First-principles data

At the a test of r2SCAN+U's magnetic order (no splitting calculated) level, NiMnTeO6 (P-421m) shows a mean altermagnetic splitting in HSE06 of 0.000 eV.

According to a study of an altermagnet's splitting in HSE06 (with r2SCAN's k-mesh correction), RbMn2P2H (I4mm) (remark: from a coarse k-mesh) has a mean altermagnetic splitting in HSE06 of 0.388 eV.

At the a test of r2SCAN's magnetic order (no splitting calculated) level, manganite (manganese(III) oxide hydroxide) shows a mean altermagnetic splitting in HSE06 of 0.000 eV.

According to a study of an altermagnet's splitting in HSE06 (with r2SCAN's k-mesh correction), Ca2LuO6Ru (Pna2_1) (remark: from a coarse k-mesh) has a mean altermagnetic splitting in HSE06 of 0.012 eV.

According to a study of an altermagnet's splitting in HSE06 (with r2SCAN+rVV10's k-mesh correction), AgF6RbSc (Imma) has a mean altermagnetic splitting in HSE06 of 0.043 eV.

According to a test of r2SCAN's magnetic order (no splitting calculated), schafarzikite-type MnO4Sb2 has a mean altermagnetic splitting in HSE06 of 0.000 eV.

At the a test of r2SCAN+U+rVV10's magnetic order (no splitting calculated) level, Br4CrFe (Fdd2) shows a mean altermagnetic splitting in HSE06 of 0.000 eV.

At the a test of r2SCAN+U's magnetic order (no splitting calculated) level, K2Co3V2O8(OH)2 (C2/m) shows a mean altermagnetic splitting in HSE06 of 0.000 eV.